At the LDA level, YCo2Ga2 (1 0 0) (I4/mmm, tetragonal) (8.0 Å film) shows a work function of 4.4 eV.
At the rev-vdW-DF2 level, Pd4Au3Sn (1 0 0) (I4/mmm, tetragonal) (10.4 Å film) shows a work function of 5.1 eV.